According to DFT (PBEsol), the (112̄0) facet of CuTa (R3̄m, no. 166) (6.9 Å film) (remark: doubtful) has a D(E) averaged from about 0.2 eV below to about 0.2 eV above E_F of 0.816 states/eV per atom. According to DFT (PBE), the (010) facet of ZnMgO₂ (Cm, no. 8) (6.6 Å film) has a calculated bandgap of 2.10 eV. When Mg0.5Zn0.5O (alloy) is measured, the band gap is 4.5 eV (film).